DFT results

compound, symmetry, system, method, remark, result
CsNaPdH2, No. 107, -, DFT-r2SCAN, doubtful: two programs disagree under PBEsol, mean electronic relative permittivity 6.548; long-wavelength refractive index (mean over directions) 2.559
Tl3SbS3, No. 160, -, optB88-vdW, -, calculated smallest direct gap 1.482 eV
Ta4Mo, No. 166, +2.25% axial strain in the [11-20] direction, DFT-r2SCAN, without LO-TO splitting, highest zone-center phonon 210 cm⁻¹
Al3NPAs, No. 44, -0.5% axial strain in the [010] direction, r2SCAN0, -, calculated band gap 2.10 eV